First-principles data

orthorhombic GaSrAsTe (space group Cmc2₁) by DFT-r2SCAN -> elastic shear modulus 19 GPa, tensile modulus 49 GPa
rhombohedral SnGeSe₂ (space group R3m) by HSE06+D3 -> calculated band-gap energy 0.4 eV
tetragonal AlMg₂LiSe₄ (space group I4̄2m) by DFT-HSE06 -> calculated smallest direct band-gap energy Eg,dir 3.83 eV, calculated Eg^SOC 3.72 eV, ρ 3.32 g/cm^3, energy relative to the most stable decomposition products 5 meV/atom
Be3SiAs2Po2 (space group P-4m2), temperature: 300 by Boltzmann equation in r2SCAN+rVV10 -> isotropically averaged lattice contribution to the thermal conductivity at 300 K (vdW-corrected r2SCAN) 43.9 W/(m K), minimum principal component of κph(300 K) from the BTE at the r²SCAN level 20.94 W/(m K), lattice thermal conductivity anisotropy ratio κ_max/κ_min at 300 K (BTE, r2SCAN) 2.64, r2SCAN Boltzmann-equation mean phonon linewidth relative to frequency at 300 K 0.30 %, coherence fraction κC/(κP + κC) at 300 K from r2SCAN BTE calculations 0.00 %
tetragonal Th₃CrLu₂O₁₂ (space group P4̄2m) by DFT-r2SCAN -> phonon MFP at 50% of cumulative κL at 300 K from the Boltzmann transport equation with r2SCAN 15.9 nm, mean κ_lat at 300 K with no phonon–isotope scattering (r2SCAN phonon BTE) 5.55 W/(m K), fractional four-phonon contribution to the inverse lifetime of heat-carrying phonons at 300 K from Boltzmann transport theory at the r2SCAN level 9.6 %
B1 ZrN by anisotropic Eliashberg theory in r2SCAN -> anisotropic Eliashberg Tc (r2SCAN) 14.3 K [experiment: superconducting temperature 9.8 K]
monoclinic GeSb (space group C2/m) by r2SCAN+rVV10 -> formation energy per atom 0.1 eV per atom
tetragonal Ga₂ReGe (space group P4₂/mnm), temperature: 300 by DFT-HSE06 -> κL along the highest-κL direction (BTE, HSE06, 300 K) 7.93 W/(m K), mean lattice contribution to the thermal conductivity at 300 K with all elements monoisotopic (Boltzmann equation, HSE06) 7.60 W/(m K), proportion of heat-carrying phonon scattering due to 4-phonon interactions at 300 K (Peierls-Boltzmann equation, HSE06 hybrid functional) 3.5 %, phonon mean-free-path at a normalised accumulated thermal conductivity of 0.5 at 300 K (Peierls–Boltzmann equation, HSE06) 77.2 nm, lattice thermal conductivity κa at 300 K (Boltzmann transport, HSE06 hybrid functional) 7.93 W/(m K), lattice contribution to the thermal conductivity along b at 300 K (Boltzmann transport, HSE06 hybrid functional) 7.93 W/(m K)
orthorhombic AuTlS (space group Pmma), (001) facet by DFT-r2SCAN -> surface energy σ 0.3 J m⁻²
rhombohedral TaZrPbTlO₆ (space group R3m), (011̄2) facet by DFT-r2SCAN -> surface energy σ 0.8 J m⁻²
hexagonal TaHfCAs (space group P6₃mc) by HSE06, intrinsic part, bands filled at 300 K -> spin-Hall conductivity (SHC) at the HSE06 level -1094 ħ/e S/cm, HSE06 spin Hall conductivity with spin polarization parallel to the spin current 195 ħ/e S/cm
monoclinic Ra₂SiO₄ (space group C2/m) by a fit to the RPA's screening (on r2SCAN's bands) -> range-separation parameter 1.38 Å⁻¹
LaInS2 (space group R-3m) by r2SCAN+rVV10 -> mean atomic volume 29 Å³ per atom
Sc23VO32 (space group P4/mmm), wavelength: 633, thickness: 10 by r2SCAN, from the optical spectrum -> intraband plasma energy ħω_p 3.80 eV
rhombohedral La₂SrSi₂S₂ (space group R3̄m), spin-orbit: if heavy by DFT-r2SCAN -> line resistivity at 8 nm linewidth and 300 K (square cross-section, r2SCAN with any spin-orbit coupling correction) 37.7 micro-ohm cm
tetragonal Cd₃SiP₂S₂ (space group P4̄m2) by DFT-r2SCAN -> formation energy per atom -0.5 eV per atom